Computed values

compound, symmetry, theory, result
TlAg2IF2, No. 11, r2SCAN, mean atoms-in-molecules (AIM) charge on Tl 0.87 e; mean atoms-in-molecules (AIM) charge on Ag 0.51 e; mean atoms-in-molecules (AIM) charge on I -0.37 e; mean atoms-in-molecules (AIM) charge on F -0.77 e
Y4Ag3Sn, No. 139, r2SCAN, real part of the relative permittivity at 633 nm -1.1; Im(ε) at 633 nm 14
C10H10Cl2, No. 4, r2SCAN+rVV10, band gap pressure coefficient -131 meV/GPa; calculated hydrostatic deformation potential of the gap (dE_g/dlnV) 1.62 eV; calculated a_V (lowest direct gap) 1.03 eV; bulk modulus −V(∂P/∂V) 12.4 GPa
NaVCl2F4, No. 12, HSE06, calculated min. direct gap 2.63 eV; calculated E_g^SOC 2.63 eV
TiTa4Nb5, No. 123, r2SCAN, Bader volume averaged over Ti sites 12.8 Å^3; Bader volume averaged over Ta sites 18.9 Å^3; Bader volume averaged over Nb sites 18.2 Å^3
Ti2Fe2Ir2InGa, No. 115, r2SCAN, titanium 3d density of states at the Fermi energy per eV per titanium atom 0.29; iron 3d density of states at the Fermi energy per eV per iron atom 0.55; iridium 5d density of states at the Fermi energy per eV per iridium atom 0.25; indium 5s density of states at the Fermi energy per eV per indium atom 0.014; indium 5p density of states at the Fermi energy per eV per indium atom 0.15; gallium 4s density of states at the Fermi energy per eV per gallium atom 0.016
Y4RhIn3, No. 123, r2SCAN, colour parameter L* 76; CIE 1976 a* coordinate -1; CIE 1976 b* coordinate -2; metric chroma C*_ab 2
Cs2CeAg2S4, C2/m, r2SCAN+rVV10, principal EFG component V_zz at the Cs site -7.92 ×10²¹ V/m²; quadrupole asymmetry parameter for cesium 0.14; abs(C_Q) for Cs 0.656 MHz; position of the highest-frequency peak in the cesium NQR spectrum 0.140 MHz; principal EFG component V_zz at the Ag site 1.72 ×10²¹ V/m²; quadrupole asymmetry parameter for silver 0.96